Simulation summary

| Formula | Symmetry | Case | Method | Remark | Result |
|---|---|---|---|---|---|
| Nb2PtTe6 | C2/m, #12 | - | r2SCAN+D4 | - | formation energy per atom -0.48 eV atom⁻¹ |
| half-Heusler MnIrSb | - | (331) surface | r2SCAN meta-GGA | - | surface energy γ 1.29 J/m^2 |
| Zn7BeTeSe7 | P3m1, #156 | - | r2SCAN meta-GGA | - | B0 64 GPa |
| GaVO4 | C2/m, #12 | - | DFT (PBEsol) | - | mean atomic volume 11.4 A^3/atom |
| Cm2MoO6 | P2/c, #13 | - | r2SCAN+U | - | modulus of rigidity 59 GPa; E-modulus 154 GPa |
| Pb3UO6 | C2/c, #15 | - | r2SCAN meta-GGA | - | density ρ 8.84 g cm⁻³; formation energy ΔEcp relative to the most competing phases 29 meV per atom; cohesive energy 5.19 eV atom⁻¹ |
| Sc3Hf2TiC4 | P-3m1, #164 | - | r2SCAN meta-GGA | - | mean atomic volume 14.9 A^3/atom |
| Ca3SnO | R-3m | (11-26) surface | r2SCAN meta-GGA | may be polar | surface energy γ 1.03 J/m^2 |